1. bismuth indate (BiInO3) (space group R3c): r2SCAN hydrostatic piezoelectric coefficient 28.0 pC/N, least principal strain coefficient in a field along the polar axis 8.1 pC/N, largest piezoelectric shear coefficient 194.8 pC/N, largest coupling of a shear thickness vibration 58.1 %
2. V7CrFe8Sb8 (space group F-43m): r2SCAN volume 17.1 Å³ per atom
3. Sc2SeS (space group R-3m): r2SCAN volume 19.0 Å³ per atom
4. PdPt2S3 (space group P42/mmc): r2SCAN computed band gap 0.37 eV
5. Mn(BF4)F (space group C2/c): r2SCAN+U volume 14.0 Å³ per atom
6. LiTc6Ir (space group P-6m2): r2SCAN volume 13.8 Å³ per atom
7. PdPtTe2 (space group P-3m1): r2SCAN energy of formation -0.29 eV per atom
8. Ca2YMg2ON3 (space group R3m), temperature: 300, grain: 20: Boltzmann equation in PET-MAD, on a structure that the potential relaxed and DFT didn't mean lattice thermal conductivity in grains of 20 nm at 300 K by the Boltzmann equation in a learned potential 4.25 W/(m K)
9. carbon disulfide (CS2) (space group Cmce): rev-vdW-DF2 density 1.65 g/cm³, energy above competing phases 313 meV/atom [observed: density = 1.554 g/cm³]
10. Cs4HgGa12Sb6P4 (space group I-42m), temperature: 300, mass of: Cs, mass: 69.0: Boltzmann equation in r2SCAN, with Cs's mass set to 69 share of the lattice thermal conductivity that is tunnelling between modes at 300 K by the Boltzmann equation in r2SCAN, with one element's mass changed 7.02 %, share of the heat-carrying phonons' scattering that is by four-phonon collisions at 300 K by the Boltzmann equation in r2SCAN, with one element's mass changed 8.3 %, free path beyond which half of the heat is carried at 300 K by the Boltzmann equation in r2SCAN, with one element's mass changed 91.6 nm, lattice thermal conductivity along a at 300 K by the Boltzmann equation in r2SCAN, with one element's mass changed 2.30 W/(m K), lattice thermal conductivity along b at 300 K by the Boltzmann equation in r2SCAN, with one element's mass changed 2.30 W/(m K), lattice thermal conductivity along c at 300 K by the Boltzmann equation in r2SCAN, with one element's mass changed 2.13 W/(m K)
11. Cs4Rb4Au7Br (space group P-43m), carriers: holes: PBEsol, with HSE06's band energies hole mobility from full matrix elements, along the best axis 91 cm²/(V s), weighted hole mobility, the mobility times the density-of-states mass to the power 3/2 11 cm²/(V s), momentum relaxation time of holes 14 fs, size of the Seebeck coefficient with 10¹⁸ holes per cm³, by that model 320 μV/K, acoustic phonons' share of the holes' resistance, to the nearest 5% 0.00 %, holes' density-of-states mass on HSE06's bands 0.25 mₑ
12. Na4Ga3Ge3O12Br sodalite: r2SCAN net moment 0.00 μB per atom